Within DFT-r2SCAN, Cu4 Pt1 Si1 [C2/m] is found to have a volume per atom of 12.3 Å³/atom. B2 Ca2 Fe1 O6 [C2/m] was studied in r2SCAN+U, where its mean Bader effective charge Q$_{B}$ of Ca equals 1.63 e, its mean Bader effective charge Q$_{B}$ of Fe equals 1.51 e, its mean Bader effective charge Q$_{B}$ of B equals 2.39 e and its mean Bader effective charge Q$_{B}$ of O equals -1.59 e. Ca2 In2 La2 N1 [I4$_{1}$/amd] was studied in DFT-r2SCAN, where its average interband ε₂ between 800 and 2500 nm equals 20. Al3 C3 Sc4 W2 [C2/c] was studied in DFT-r2SCAN, where its Drude plasma frequency equals 3.01 eV, its rms electron group velocity at E$_{F}$ equals 3.68 ×10⁵ m/s, its bulk resistivity × electron mean free path equals 21.8 ×10⁻¹⁶ Ω m², its smallest intraband plasma frequency equals 1.50 eV, its maximum plasma energy ħω_p equals 3.59 eV and its electrical resistivity times electron mean free path (ρ·λ) for transport along the best axis equals 15.3 ×10⁻¹⁶ Ω m². NiCu4Au5 [P4/mmm] was studied in DFT-r2SCAN, where its average atomic basin volume of nickel from Bader analysis equals 10.7 Å^3, its average atomic basin volume of copper from Bader analysis equals 10.9 Å^3 and its average atomic basin volume of gold from Bader analysis equals 17.9 Å^3. natrochalcite-type NaNi$_{2}$H$_{3}$S$_{2}$O$_{10}$ was studied in r2SCAN+U, where its volume per atom equals 9.8 Å³/atom. Within DFT-r2SCAN, Ca1 Pd1 Rh1 [Imma] is found to have a heat of formation of -0.56 eV per atom. Cr3 Ge2 V3 [R32] was studied in DFT-r2SCAN, where its bulk elastic modulus equals 116 GPa. N2 O3 Zr3 [Cmc2$_{1}$] was studied in DFT-r2SCAN, where its ∂E$_{g}$/∂p equals 7.1 meV/GPa, its calculated dE_g/d ln V equals -1.31 eV, its calculated hydrostatic deformation potential of the lowest direct gap (dE/d ln V) equals -0.86 eV and its hydrostatic bulk modulus equals 183 GPa. Sr2Ir3PdSn4 [P-4m2] was studied in DFT-r2SCAN (remark: metallic, and in good metals electrons carry most of the heat), where its bulk modulus divided by modulus of rigidity equals 6.60, its longitudinal elastic wave velocity (v$_{l}$) equals 3.62 km/s, its transverse speed of sound equals 1.29 km/s, its average acoustic velocity equals 1.46 km/s, its characteristic Debye temperature Θ equals 154 K and its minimum phonon thermal conductivity equals 0.43 W/m-K. Within r2SCAN+U, La3 Mo1 O7 [Cmcm] is found to have an average spin moment per Mo atom including induced moments of 1 μB. Within r2SCAN+U, Ca5 Mn5 O24 Sr3 Ti3 [P1] is found to have a bulk elastic modulus of 188 GPa. Within r2SCAN+rVV10, Cl4 K3 Tl1 [I4/mmm] is found to have an average atomic basin volume of potassium from Bader analysis of 21.4 Å^3, an average atomic basin volume of thallium from Bader analysis of 32.2 Å^3 and an average atomic basin volume of chlorine from Bader analysis of 37.5 Å^3. Within DFT-r2SCAN, BaLa2Mg3 [P4/mmm] is found to have an electronic density of states at the Fermi level N(E$_{F}$) of 0.93 per eV per atom. S4 Sn1 Sr2 [P2$_{1}$/c] was studied in r2SCAN+rVV10, where its shortest Sn–S bond length equals 2.36 angstrom and its shortest Sr–S bond length equals 2.90 angstrom. Within DFT-r2SCAN, Ni1 Pu1 [Cmcm] is found to have a heat of formation of -0.20 eV per atom. Within DFT-r2SCAN, Ge1 Pd1 Y2 [Amm2] is found to have an unscreened Drude ħω_p of 2.84 eV, a minimum Drude plasma frequency over polarization directions of 1.48 eV, an energy of the lowest-lying plasmon of 13.67 eV, a fraction of incident sunlight absorbed by an opaque specimen of 48 %, a VLT (10 nm film) of 28 % and a hyperbolic window width of 0.11 eV. Within DFT-r2SCAN, Y5Tl4In [P4/mmm] is found to have a N(E$_{F}$) including spin-orbit coupling of 0.62 per eV per atom. Within DFT-r2SCAN, Mo6 Ti1 V1 [P4/mmm] is found to have an absorptive part of the interband relative permittivity at 3 eV of 22 and an absorptive part of the interband relative permittivity at 5 eV of 17. Within DFT-r2SCAN, Ag1 La1 Sn2 [P4/nmm] is found to have a perceptual lightness L* of 76, a CIE 1976 a* coordinate of 0.00, a CIELAB b* of 2 and a CIE 1976 a,b chroma of 2. Hf1 Ru1 Sn1 [Pnma] was studied in DFT-r2SCAN, where its spectral reflectance R(λ) at 450 nm equals 47 %, its spectral reflectance R(λ) at 550 nm equals 50 %, its spectral reflectance R(λ) at 633 nm equals 51 % and its spectral reflectance R(λ) at 650 nm equals 51 %. Within r2SCAN+U, Rb2CoV2O7 [P-421m] is found to have a depth of the opposite-spin VBM below the overall VBM of 0.31 eV and a spin splitting between the conduction band edges of 0.07 eV. Ta2MnRu [Fm-3m] was studied in DFT-r2SCAN, where its heat of formation equals -0.23 eV per atom. Within DFT-r2SCAN, Ag1 Ca3 Rh1 [Fmmm] is found to have an electronic density of states at the Fermi level N(E$_{F}$) of 0.48 per eV per atom.